{"compound": "low-cristobalite SiO2(101) carrying 4.9 single (Q³) SiOH groups per 100 Å²", "system": "reaction O-Si(SiCl3)(OH)2* + H2O → O-Si(OH)3* + SiHCl3 (co-reactant's ligand exchange; following O-H* + Si2Cl6 → O-Si(SiCl3)Cl2* + HCl and then O-Si(SiCl3)Cl2* + H2O → O-Si(SiCl3)Cl(OH)* + HCl and then O-Si(SiCl3)Cl(OH)* + H2O → O-Si(SiCl3)(OH)2* + HCl; the grafted Si is bonded to one O of the surface; SiCl3 = trichlorosilyl), simulation cell of area 1.63 nm²", "method": "transition-state theory on HSE06-D3(BJ)//r2SCAN+rVV10 with a ωB97M-V cluster correction", "remark": "r2SCAN+rVV10 missed its lab check on barriers; a higher saddle may lie on the way", "log10(kf/s⁻¹) at 300 °C starting from the adsorbed pre-reaction complex": 1.9, "log10(kf/s⁻¹) at 400 °C starting from the adsorbed pre-reaction complex": 3.3}